Computed values

Pd2Al (Pnma), (013) surface | r²SCAN | surface energy 1.62 J/m2